Computed values

Crystal  Symmetry  Case  Functional  Remark  Smallest-magnitude principal value of the ²⁹Si hyperfine tensor [MHz]  Intermediate-magnitude principal value of the ²⁹Si hyperfine tensor [MHz]  Largest-magnitude principal component of A(²⁹Si) [MHz]
diamond cubic Si  Fd-3m  B on Si's site next to interstitial Fe, charge 0, spin 3/2, about C3v symmetry, nucleus: Si with 4 Si at 2.36 to 2.39 Å and 1 Fe at 2.81 Å, 2.81 Å from the atom with the most spin, mean of 3 alike  hybrid DFT (HSE06)  the isotropic part lacks core polarization  -5.01  -6.98  -8.01